Calculated properties

Q: What does LDA give for W3Ag (#221)?
A: The near-Fermi-level density of states (DOS, window half-width ≈ 0.2 eV) is 0.531 states/eV per atom and the avg. Fermi velocity v_F is 6.558 10⁵ m/s.